Calculated properties

r2SCAN+rVV10 on rev-vdW-DF2 geometries predicts that an ordered monolayer of the amine C18H39N (R-NH2 → RNH2*, R = octadecyl) on adsorbate-free Rh(111) surface (areal density 4.6 nm⁻², 2-molecule supercell) (remark: this kind of calculation missed its lab check; such changes were mostly too negative) has a work-function modification Δϕ due to the coating of -3.16 eV.

r²SCAN gives an O atom (neighbours Ga at 1.89 Å (which has 4 O), Ga at 1.89 Å (4 O), In at 2.21 Å (5 O); 2.49 Å from the defect) at interstitial H (charge -1; as H on metal; nearest metals In at 1.7 Å, Ga at 2.4 Å, Ga at 2.9 Å, In at 2.9 Å and In at 3.2 Å) in amorphous 3:1:1 indium-gallium-zinc oxide (remark: such values missed their lab check; a learned potential made the glass; usually not the lowest form at this charge) a NQCC C_Q for ¹⁷O of 5.15 MHz and an asymmetry parameter η of the electric field gradient tensor of 0.84.

binary-encounter-Bethe (BEB) theory on G0W0 levels//ωB97X-D3(BJ) gives gaseous tmeda (name: tetramethylethylenediamine) (remark: not checked against measurements) an E(σ_max) for electron-impact ionization of 74 eV.

r2SCAN on r2SCAN+rVV10 geometries gives a C atom (bonded to 3 H and Zn; one of 2 alike) of intact adsorbed ZnMe2 on (0001) face of ruthenium with 25% of its hcp hollows filled by oxygen in a 2×2 superstructure (adsorption density 0.99 nm⁻²) (remark: at best metastable, as a reacted form is lower) a net Bader charge of the carbon atom in the ground state of -0.34 e, a Bader charge of C with the core hole (hole charge included) of -1.19 e, an adsorbate Bader electron gain in the core-hole state (overstates charge transfer) of 0.37 and a spread of initial-state C 1s binding-energy shifts over like sites (maximum minus minimum) of 0.10 eV.

transition-state theory on HSE06//r2SCAN+rVV10 with r2SCAN+rVV10's prefactor gives a Zn adatom on bare GaAs(110) (remark: the same calculation in r2SCAN+rVV10 missed its lab check on barriers) a k_hop,2 per path, second-easiest direction (T = 25 °C) of 1600 s⁻¹, a k_hop,2 per path, second-easiest direction (T = 100 °C) of 180000 s⁻¹, a k_hop,2 per path, second-easiest direction (T = 250 °C) of 4e+07 s⁻¹ and a k_hop,2 per path, second-easiest direction (T = 400 °C) of 8e+08 s⁻¹.

HSE06 on r2SCAN geometries predicts that an extra Rh atom in amorphous CaMgSi2O6 (mean over cells' lowest sites) (remark: not checked against measurements; a learned potential made the glass) has a (3+/2+) CTL above the VBM of 1.99 eV, a (2+/+) CTL above the VBM of 2.85 eV, a (+/0) CTL above the VBM of 3.58 eV and a (0/-) CTL above the VBM of 3.72 eV.

PBEsol (partly with r2SCAN force constants) + T-matrix and Boltzmann transport gives C on N's site in β-Si3N4 in P63/m (2c (on the threefold axis) N site, charge +1, C relaxed off the site, no free-carrier scattering, 1e20 defects/cm³) (remark: the same calculation in r2SCAN missed its lab check on dopants that give free carriers; the defect's scattering is probably a little low; this method makes the pure crystal's conductivity far too high) a κ_lat perpendicular to c at 300 K of 84.2 W/mK and a lattice thermal conductivity along the c axis at 300 K of 168 W/mK.

r²SCAN gives BP (F-43m) with Se replacing 1.56% of the P atoms (6.7×10²⁰ cm⁻³) (periodically doped with neutral impurities, r2SCAN cell parameters from before doping, excluding SOC) (remark: not checked against measurements) an εF − εc for the undoped host with a jellium background at matched electron concentration of 0.193 eV.

PBEsol ΔSCF on r2SCAN+rVV10 geometries gives a surface Si atom (bonded to Si and 2 Ge, and to I of the adsorbate; 0.7 Å below the adsorbate-free surface's top heavy atom) beside intact adsorbed SiH2I2 on pristine Si0.5Ge0.5(100) with buckled dimers in a p(2×2) arrangement (adsorption density 0.82 nm⁻²) (remark: its lab check passed, but had no case like this; one random arrangement of the alloy; at best metastable, as a reacted form is lower) a BE(Si 2p3/2) relative to E_vac of the surface prior to adsorption (single-line experimental calibration) of 104.72 eV and a XPS chemical shift of Si 2p3/2 from the substrate component of 0.42 eV.

r2SCAN molecular dynamics predicts that one impact of a neutral 25 eV Ar atom on α-quartz SiO2(0001) with a geminal silanol coverage of 9.7 nm⁻² after HCl addition at 2.8 nm⁻² (0° incidence, aim 0.1 Å from the highest Si atom, line of flight 1.83 Å from H at +1.2 Å and 1.46 Å from H at +0.7 Å relative to the top, T_slab = 0 K, at the peak of the force on the projectile) (remark: the total energy wasn't well conserved; one trajectory, not a mean) has a projectile kinetic energy Ek of 3.82 eV.

transition-state theory on r2SCAN+rVV10 predicts that a single Mo adatom on Au(111) under 1.5% of biaxial tension (remark: not checked against measurements; the prefactor is assumed, and may be tenfold off) has a rate per path of the adatom exchange mechanism with a surface-layer atom at 25 °C of 480 s⁻¹, a rate per path of the adatom exchange mechanism with a surface-layer atom at 100 °C of 41000 s⁻¹, a rate per path of the adatom exchange mechanism with a surface-layer atom at 250 °C of 6.5e+06 s⁻¹ and a rate per path of the adatom exchange mechanism with a surface-layer atom at 400 °C of 1.1e+08 s⁻¹.

ωB97X-D3(BJ) gives the TS of the ligand exchange TaH(CH3)2Cl2(g) + SiH4(g) → TaH2(CH3)Cl2(g) + SiH3CH3(g) (singlet PES) a magnitude of ν_imag of 313 1/cm, a tantalum–silicon interatomic distance for the additional bond joining the reactants of 2.64 Å, a Mayer bond order for the additional inter-reactant Ta-Si bond of 0.49, a tantalum–hydrogen interatomic distance for the additional bond joining the reactants of 2.41 Å, a Mayer bond order for the additional inter-reactant Ta-H bond of 0.14 and a Hirshfeld group charge Q of the atoms originating from the first reactant of -0.06 e.

r²SCAN gives an In atom (bonded to 6 O; 3.90 Å from the defect) at an O vacancy holding one H (charge +1; as H on metal; the missing O was bonded to 4 In; nearest metals In at 1.9 Å, In at 2.3 Å, In at 2.6 Å, In at 2.8 Å and In at 3.3 Å) in amorphous InGaO_x (In/Ga = 3/1) (remark: not checked against measurements; a learned potential made the glass; without the cell's charged background, about 0.2 eV higher per unit of positive charge; with the core hole its sign may differ) an initial-state In 1s core-level shift (CLS) from the mean In binding energy in the defect-free film of 0.34 eV and an In 1s BE shift (initial state only, same atom, defective minus pristine) of 0.10 eV.

RPBE on r2SCAN geometries gives Cd on Mo's site in Mo2C in Pbcn (rich limits set by the pure elements or spontaneous vacancies, ignoring other compounds) (remark: not checked against measurements) a solution energy of Cd under Mo-rich conditions, relative to bulk Cd of 2.90 eV and a solution energy of Cd under C-rich conditions, relative to bulk Cd of 2.62 eV.

r2SCAN+rVV10 gives the etch step (*Si)2SiCl2 + H(g) → (*Si)SiHCl2 + *Si• (H• breaking the Si-Si back bond; once the site has reacted with 1 Cl2) on Si(111), with one Cl on each top Si atom (1.15 nm² cell) (remark: an adsorbed atom starts beneath the surface; includes the strain of a crowded layer) a zero-point vibrational energy correction to the barrier from the adsorbed state of 0.02 eV, a ZPE correction to the transition-state energy (vs. separated reactants) of 0.04 eV and a change in zero-point energy on adsorption, before reaction of 0.03 eV.

harmonic transition-state theory on RPBE//rev-vdW-DF2 gives the reaction Ti(CH3)2Cp2* → Ti(CH3)2(Cp)* + (Cp)* on N/Ti-terminated TiN(100) (remark: DFT didn't follow the whole path; the reactant is unbound in this method, so this means little) a log10(k1/s⁻¹), forward step, T = 200 °C of -2.9, a log10(k1/s⁻¹), forward step, T = 300 °C of -0.2 and a log10(k1/s⁻¹), forward step, T = 400 °C of 1.8.

HSE06 ΔSCF on r2SCAN+rVV10 geometries gives a C atom (bonded to 3 H and N; one of 8 alike) of intact adsorbed Zr(NMe2)4 on hydroxylated monoclinic HfO2(-111) surface (2.3 terminal OH/nm², 2.3 bridging OH/nm²) (adsorption density 0.76 nm⁻²) (remark: not checked against measurements; at best metastable, as a reacted form is lower) a shift in C 1s binding energy from C bonded to 3 H and N in gas-phase Zr(NMe2)4 (mean over 8 atoms) of -0.80 eV.

r2SCAN+rVV10 predicts that the band of the bend of NH bonded to three Al (the 4th highest in wavenumber of 4 such; 2 modes per cell) at the reacting site before the step N-H* + N-Hf(NH2)3* → (N)2Hf(NH2)2* + NH3 (earlier: HfCl4 binds at N-H and loses Cl as HCl, then NH3 replaces the grafted group's Cl with NH2, releasing HCl (three times)) on AlN(10-10) surface with each top-layer Al capped by one NH2 and each top-layer N by one H (computational cell 0.9 nm² in area) has an intensity-weighted mean harmonic frequency of 887 1/cm and a harmonic wavenumber after deuteration (H → D) of 722 1/cm.

LAK on r2SCAN geometries gives a Zn atom (bonded to 4 O; 3.68 Å from the defect) at an O vacancy (charge 0; the missing O was bonded to 2 In and 2 Zn; nearest metals In at 1.8 Å, Zn at 1.8 Å, Zn at 2.5 Å, In at 2.7 Å and Zn at 3.1 Å) in amorphous InZnO_x (In/Zn = 1/2) (remark: such values missed their lab check; a learned potential made the glass) a C_Q(⁶⁷Zn) of 25.0 MHz.

rev-vdW-DF2 gives the decomposition of adsorbed SiH2I2 to adsorbed SiH2I and adsorbed I on silicon-terminated Mo3Si(110) with 8.9 preadsorbed silicon atoms per square nanometer (slab area 1.35 × 10⁻¹⁴ cm² per cell) (remark: this method missed its lab check on clean surfaces' barriers; DFT didn't follow the whole path; it binds differently on the clean surface) a change in apparent activation energy relative to the clean surface, both measured from the gas phase of 1.33 eV.

G0W0@ωB97X-D3(BJ)//ωB97X-D3(BJ) gives gaseous MnCl(CO)5 (name: pentacarbonylchloromanganese) (remark: not checked against measurements) an electron binding energy of occupied level 7, numbered downward from the highest with degenerate levels taken together of 15.4 eV, an electron binding energy of occupied level 8, numbered downward from the highest with degenerate levels taken together of 16.5 eV, an electron binding energy of occupied level 9, numbered downward from the highest with degenerate levels taken together of 17.0 eV, an electron binding energy of occupied level 10, numbered downward from the highest with degenerate levels taken together of 17.6 eV, an electron binding energy of occupied level 11, numbered downward from the highest with degenerate levels taken together of 19.6 eV and an electron binding energy of occupied level 12, numbered downward from the highest with degenerate levels taken together of 20.3 eV.

HSE06 on r2SCAN geometries predicts that an O atom (bonded to 3 In and 1 Ga; 2.77 Å from the defect) at an O vacancy with one H 3.6 Å away (charge -1; as H on metal; the missing O was bonded to 2 In and 1 Ga; the metals nearest to the vacant site are Zn at 1.5 Å, In at 1.9 Å, Zn at 2.1 Å, Zn at 2.6 Å and Ga at 3.0 Å) in a-InGaZnO4 cooled at a rate of 270 × 10¹² K/s (remark: such values missed their lab check; a learned potential made the glass; metals trap two of the electrons, and in HSE06 such forms are almost never as stable as charge +1; includes a lasting rearrangement of the glass) has a NQCC C_Q for ¹⁷O of -1.68 MHz.

r2SCAN-D4//ωB97X-D3(BJ) predicts that the gas-phase oxidative addition Rh(C2H4)2(acac) + H2O → RhH(C2H4)2(acac)(OH) (acac: acetylacetonate) (remark: the same calculation in ωB97M-V missed its lab check on transition metals' reaction enthalpies) has an enthalpy of reaction at 298 K of 80.8 kJ/mol.

r2SCAN+rVV10 gives one HF molecule on free-standing monolayer h-BN with a triangular 16-atom hole (ten B and six N) whose 12 rim atoms are replaced by O (the relaxed defect's two sides differ, and one is called the upper, in its physisorption well on the way out below) a height of its centre of mass above the sheet's mid-plane of -2.02 Å, an in-plane separation between the molecular center of mass (COM) and the center of the defect of 2.40 Å, an angle between the line from the molecule's F to its H and the normal that points away from the sheet of 151 degrees, a Bader charge of the molecule of -0.03 e, a closest H(molecule)···O(sheet) contact of 1.77 Å and an intramolecular F-H bond length of 0.943 Å.

PBE0-D3(BJ)//ωB97X-D3(BJ) gives the gas-phase ligand exchange MoHCp(CO)3 + AlCl3 → MoHCl(CO)3 + AlCpCl2 (remark: not checked against measurements) an enthalpy of reaction at 298 K of 174.6 kJ/mol.

optB88-vdW//rev-vdW-DF2 gives the reaction Ni(iPr-dad)2* → Ni(iPr-dad)* + iPr-dad* on Al/Ni-terminated NiAl(110) precovered with 12.2 Al per nm² (1.64 nm² cell, iPr-dad: 1,4-diisopropyl-1,4-diazabutadiene) (remark: the same calculation in rev-vdW-DF2 missed its lab check on clean surfaces' barriers; the barrier may be too high, as the path starts above the reactants' lowest state; no saddle was found on the path; it binds differently on the clean surface; the clean surface's value is doubtful) a change in peak energy of the proposed reaction pathway from the clean surface, both referenced to the gas phase of 0.98 eV.

r²SCAN gives a Zn atom (bonded to 4 O; 3.07 Å from the defect) at interstitial H (charge +1; as a hydroxyl; nearest metals Ga at 2.7 Å, Ga at 2.7 Å, In at 2.8 Å, In at 2.8 Å and In at 3.0 Å) in amorphous In-Ga-Zn oxide (In:Ga:Zn = 4:1:1) (remark: such values missed their lab check; a learned potential made the glass) a C_Q(⁶⁷Zn) of 24.0 MHz and an asymmetry parameter η of the electric field gradient tensor of 0.76.

harmonic transition-state theory on rev-vdW-DF2 predicts that the SiH3Cl* → SiH3* + Cl* elementary reaction on Si-terminated TaSi2 ((10-12) facet) with an Cl precoverage of 9.2 per nm² (slab area 1.53 × 10⁻¹⁴ cm² per cell) (remark: this method missed its lab check on clean surfaces' barriers; the surface itself rearranges; the layer rearranges into a higher form than its reference, and a lower one may exist; an adsorbed state may be short-lived; the layer has a lower arrangement that the search missed; the barrier may be too high, as the path starts above the reactants' lowest state; counts from the reactant's rearranged layer; the top may be too high, as its layer is in a higher form than the reactant's; may include a further rebuilding of the surface; the layer is metastable) has a log10(k_rev/s⁻¹) at 300 °C, per site at unit coverages of -0.4.

ωB97M-V//r2SCAN+rVV10 gives the reaction Zr* + 4 F* + SiH4(g) → Zr vacancy + ZrHF3(g) + SiH3F(g) at a top Zr atom (originally bonded to 6 F) on ZrF4 (amorphous) (periodic surface cell, 1.39 nm² in area) (remark: r2SCAN+rVV10 missed its lab check on which materials etch; one site of one small amorphous model) an overall reaction energy, normalised to the number of atoms removed of 3.98 eV.

RPBE//rev-vdW-DF2 predicts that SiH3N(CH3)2 on Ni/Si-terminated NiSi(111) with 3.5 preadsorbed N(CH3)2 per nm² (slab area 1.16 × 10⁻¹⁴ cm² per cell) (remark: the same calculation in rev-vdW-DF2 missed its lab check on clean surfaces; an adsorbed state may be short-lived) has an adsorption energy E_ads (negative = bound) of 0.47 eV.

r2SCAN molecular dynamics predicts that the recoil ejection of Al from the surface of initially clean Al(111) with 3.6 O atoms added per nm² (one trajectory following a 6.779 eV push of Al directly away from the surface along its normal, 6 Al-Al and 2 Al-O bonds holding it, 0.61 Å beneath the uppermost atom, 0.83 nm² cell at 0 K) has a magnetic moment from the spin density inside the Al's atomic spheres at a simulation time of 66.47 fs of 0.00 μB, a magnetic moment from the spin density inside the Al's atomic spheres at a simulation time of 83.8 fs of 0.00 μB, a magnetic moment from the spin density inside the Al's atomic spheres at a simulation time of 104.8 fs of 0.10 μB and a magnetic moment from the spin density inside the Al's atomic spheres at a simulation time of 128.79 fs of 0.10 μB.

DD-PBE0 on HSE06 geometries predicts that Al on La's site next to a vacancy of O in hexagonal La2O3 in P-3m1 (charge -1, spin 1/2, on the O site with 4 La at a mean 2.39 Å, about Cs symmetry, nucleus: La with 6 O at 2.38 to 2.84 Å, with the most spin, mean of 2 alike) (remark: hardly checked against measurements for such a metal; the orbital term is left out, and may be large; the isotropic part lacks core polarization) has an isotropic hyperfine constant a_iso of ¹³⁹La of 70.7 MHz and an axial component T of the ¹³⁹La A-tensor (A∥ = a_iso + 2T) of 14.2 MHz.